Simulation summary

## a-InGaZnO4 (low density, 4.75 g/cc), In atom (neighbours O at 2.10, 2.11, 2.12, 2.14 and 2.15 Å; nearest metal In at 3.09 Å), pristine structure from quench run 7
r2SCAN ΔSCF results
remark: not checked against measurements; a learned potential made the glass
core-level In 3d binding-energy shift (relative to its element's mean in the defect-free film): -0.31 eV